Computed values

- Ta3WN4 (Imm2): r²SCAN volume 10.7 Å³/atom
- 1T-chromium ditelluride (P-3m1), 2D slab, layer number N = 1: LDA density of states within about 0.2 eV of the Fermi level 0.655 states/eV per atom, spin polarisation near the Fermi level 70.15 %, largest spin moment on one atom 2.856 μB
- Zn2Al3CrS8 (R-3m): PBE Poisson's ratio (Hill average) 0.275, longitudinal speed of sound in a polycrystal 6.572 km/s, transverse speed of sound in a polycrystal 3.660 km/s, elastic Debye temperature 460.9 K
- (10-10) rhombohedral Al2NP surface (R-3m), film thickness 5.5 Å: PET-OMAD-S (machine-learned potential) surface energy 0.79 J/m2
- Zn5S4Se (Cm): Stillinger-Weber (force field) lowest optical phonon at the zone centre (negative if imaginary) 95.52 cm⁻¹
- tetragonal ordered Zn0.5Cd0.5O (P4/mmm): PBE highest zone-centre vibration of the computed cell 453.1 cm⁻¹
- cubic ordered BeSe0.75S0.25 (P-43m): PBE density 3.796 g/cm³, mean distance to the nearest neighbour 2.182 Å, lattice constant a 5.110 Å, mean distance from Se to its 4 nearest neighbours 2.234 Å, mean distance from S to its 4 nearest neighbours 2.150 Å
- HfTiSi2 (R-3m): r²SCAN mean Fermi velocity 4.571 10⁵ m/s
- (110) rock-salt barium sulphide surface (Fm-3m), film thickness 4.4 Å: WC (remark: doubtful: it includes the strain energy of another functional's geometry) surface energy 0.57 J/m2
- Hf3S5Se, sheet: LDA (remark: doubtful) ionization energy 6.33 eV
- HfWC, thin (11-20)-oriented layer, thickness ~8 Å, Zr replacing the outermost Hf atoms: LDA work function 3.62 eV
- wurtzite ZnS (P63mc), (10-10) surface, 10.0 Å film: PBEsol ionization energy 6.04 eV; vs measured: ZnS (phase not stated): ionisation energy 7.5 eV (photothreshold)
- tetragonal WGeSi (I4mm): PET-OMAD-S (machine-learned potential) shear modulus (Hill average) 152.8 GPa, Young's modulus (Hill average) 365.1 GPa, elastic constant C11 362.7 GPa, elastic constant C12 119.4 GPa, elastic constant C13 96.08 GPa, elastic constant C33 451.7 GPa
- FeSi-type chromium monosilicide, neutral point defect V_Cr, Cr-rich case, periodic cell with 32 atoms: PW91 (remark: doubtful: it includes the strain energy of another functional's geometry) defect formation energy 1.35 eV
- tetragonal lithium indium oxide (LiInO2) (I41/amd), (110) face, film thickness 7.7 Å: rVV10 electron affinity 4.11 eV
- (11-20) trigonal ordered Cd0.5Zn0.5Se surface (P3m1), film thickness 8.4 Å: PBE surface energy 0.21 J/m2